Computed values

compound & case & theory & remark & solution energy with chemical potentials set by rutile TiO2 and m-HfO2 [eV per Ti] & doping-induced change in the work function difference between faces (initially higher vacuum-level face minus initially lower) [eV] \\
\hline
M-phase (P21/c) Hf0.5Zr0.5O2 (001) film with 6 layers of metal ions and vacuum on both sides & Hf and Zr in alternate planes, 2×1 cell, bare, doped with 1 Ti for Hf per 53 Å² cell, dopants in the outermost cation layer at the face with the lower vacuum level before doping & r2SCAN+rVV10 & not checked against measurements; includes a lasting rearrangement of the host & -0.557 & -0.35 \\